Simulation summary

BF* → B* + F* on B-precovered Mo(321) (23.4 B atoms/nm²), periodic surface cell of 1.11 square nanometres; r²SCAN+rVV10//rev-vdW-DF2 (remark: the same calculation in rev-vdW-DF2 missed its lab check on clean surfaces' barriers; the surface itself rearranges; the layer rearranges into a lower form than its reference; the layer has a lower arrangement that the search missed); ETS − E(separately adsorbed products): 0.58 eV